{"formula": "I₂O₅ (iodine pentoxide)", "sg": "P2₁/c, No. 14", "xc": "r2SCAN+rVV10", "volume [Å³ per atom]": 14.9}
{"formula": "In₄Sn", "sg": "R3̄m, No. 166", "xc": "r2SCAN+rVV10", "volume [Å³ per atom]": 26.0}
{"formula": "ZrRuAs", "sg": "P6̄2m, No. 189", "xc": "DFT-r2SCAN", "volume [Å³ per atom]": 16.4}
{"formula": "Pr₄Sc₃Rh₅O₁₈", "sg": "P2₁/c, No. 14", "xc": "DFT-r2SCAN", "volume [Å³ per atom]": 11.8}